Q: What does DFT-r2SCAN give for Li substituting for Mg in RbNaMg2Bi2 (P4mm) (1 in 8)?
A: The energy of substitution is 0.28 eV.

Task: estimate the DFT-HSE06 result for the Cs2SrZn2S4 (010) surface (C2/m, monoclinic) (film thickness 8.1 Å) (remark: doubtful: it includes the strain energy of another functional's geometry).
Answer: γ_surf 0.49 J m-2

Task: estimate the DFT-PBEsol result for LiTaCoAl (F-43m, cubic).
Answer: elastic stiffness constant C44 128.7 GPa, Poisson's ratio from the Hill-averaged bulk and shear moduli 0.226, longitudinal acoustic velocity (polycrystalline average) 5.900 km s⁻¹, polycrystalline shear wave velocity 3.509 km s⁻¹ and θ_D from elastic constants 495.4 K

Q: What does HISS give for Zr5CoPb3 (P63/mcm, hexagonal)?
A: The density of electronic states g(E) within roughly 0.4 eV on either side of the Fermi level is 0.662 states/eV per atom.